Simulation summary

compound; space group; system; functional; remark; result; observed
PdSn; P63/mmc; (10-10) surface, 7.1 Å film; optB88-vdW; -; work function Φ 4.4 eV; -
ordered Si0.5Ge0.5; Pmm2; neutral vacant silicon site (Va(Si)) (site 4 of 5), 64-atom cell; r2SCAN meta-GGA; doubtful: a label or description may not fit the structure that was computed; average outward displacement of the defect's nearest neighbors -0.563 Å; -
ordered W0.4Mo0.6S1.8Se0.2; Cm; -; r2SCAN+D3(BJ); -; "unit-cell edge length a 12.56 Å; unit-cell parameter b 3.183 Å; lattice parameter c 14.30 Å; crystallographic density D_x 6.232 g/cc; avg. NN distance r_NN 2.407 Å; angle between the a and c axes of the conventional cell 107.5 deg"; -
NaScP2S6; Fdd2; Hf substituting for Sc, 1 in 4; DFT-LDA; -; "calculated widest band gap in the vicinity of the Fermi level 2.306 eV; calculated E_gap (HOMO-LUMO) 0.047 eV"; -
NiCoRuV; Pmmm; neutral vacant vanadium site (Va(V)), 32-atom cell, from the pure elements; DFT (PBEsol); -; defect formation energy 3.5 eV; -
monazite-type calcium selenate; -; -; HSE06 hybrid DFT; -; formation enthalpy -1.7 eV atom⁻¹; CaSeO4 (phase not stated): formation enthalpy -1112.1 kJ/mol (powder, 298 K, solution calorimetry)
YClBr2; C2/m; tellurium on the bromine site (Te(Br)), 1 in 16; HSE06+D3(BJ); doubtful: it includes the strain energy of another functional's geometry; substitutional energy 3.0 eV; -
(100)-oriented Co3Mo surface; Pmmn; 6.0 Å film; r2SCAN meta-GGA; doubtful; surface energy 2.6 J/m^2; -
ordered Al0.25In0.5Ga0.25N; I-4; -; BLYP+D3(BJ); -; calculated energy band gap 1.1 eV; -
(001)-oriented Au4Nb surface; I4/mmm; 10.2 Å film; r2SCAN+SOC; -; work function Φ 5.1 eV; -
Mg3CdSn2O8; C2/m; neutral Mg vacancy (4-fold site), 28-atom cell; DFT-LDA; doubtful: the moment doesn't fit the electron count, so bands are partly filled on this k-mesh; "net spin magnetic moment per cell 1.057 μB; largest local spin magnetic moment μ_spin 0.304 μB"; -
CuMnLi14O9; P3; -; N12; -; calculated energy band gap 0.0 eV; -
Pb3O4 (lead tetroxide); Pbam; cadmium on the lead site (Cd(Pb)) (site 2 of 2), 1 in 12; r2SCAN meta-GGA; -; "unit-cell edge length a 6.916 Å; unit-cell parameter b 9.935 Å; lattice parameter c 3.461 Å; average distance from the impurity site to the 6 nearest atoms 2.596 Å; change in average atomic volume -0.337 %"; -
(001)-oriented CuAg8 surface; P-1; 12.2 Å film; r2SCAN meta-GGA; -; D(E) averaged from about 0.2 eV below to about 0.2 eV above E_F 0.261 states/eV per atom; -
ordered BiSbS0.5Te2.5; P2/m; -; r2SCAN+rVV10; doubtful: it includes the strain energy of another functional's geometry; formation enthalpy -0.2 eV atom⁻¹; -
BaSrF2; -; (11-20) film, about 9 Å thick (on the ordered crystal's own axes), with Ca for the outermost Ba; DFT (PBEsol); -; work function Φ 2.4 eV; -
(110)-oriented AlCoIrMg surface; F-43m; 16.8 Å film; HSE06 hybrid DFT; doubtful: it includes the strain energy of another functional's geometry; surface energy 0.7 J/m^2; -
MoLi2OF5; Cm; -; N12; -; largest local spin magnetic moment μ_spin 0.864 μB; -
Sn4S4Se3Te; Pm; neutral S vacancy (site 3 of 4), 24-atom cell; r2SCAN meta-GGA; -; D(E) averaged from about 0.4 eV below to about 0.4 eV above E_F 0.113 states/eV per atom; -
6R-tantalum(IV) sulfide; -; fluorine on the sulfur site (F(S)) (site 4 of 4), 1 in 16; SevenNet-0 (machine-learned potential); doubtful: it includes the strain energy of another functional's geometry; substitutional energy -1.9 eV; -
Ga5In4Zn; P1; germanium on the gallium site (Ge(Ga)) (site 2 of 5), 1 in 15; SevenNet-0 (machine-learned potential); -; substitutional energy 0.2 eV; -
Mg2Zn3S5; I-4m2; -; DFT-LDA; doubtful: it includes the strain energy of another functional's geometry; formation enthalpy -1.1 eV atom⁻¹; -
Cu3Au2Pt2; P-1; indium on the gold site (In(Au)), 1 in 8; HSE06 hybrid DFT; -; D(E) averaged from about 0.4 eV below to about 0.4 eV above E_F 0.276 states/eV per atom; -
(110)-oriented ordered PbS0.5Se0.5 surface; I41/amd; 10.6 Å film; HSE06 hybrid DFT; -; electron affinity (EA) 4.2 eV; -